DFT results

crystal & case & theory & remark & equilibrium defect charge at EF − EV = 0, referenced to the 4H-SiC valence band [e] & q at EF = E_CBM (4H-SiC) [e] \\
\hline
La-for-Si substitution in the near-interface region of SiO2 on polar-oriented 4H-SiC & 3.0 Å into the amorphous SiO2 from interface 2, the C face, (000-1), of 4H-SiC against SiO2, at a site bonded to 1 C + 3 O & r2SCAN & one site in one model; shallow levels aren't counted; includes a wider rearrangement of the stack & 1 & -1 \\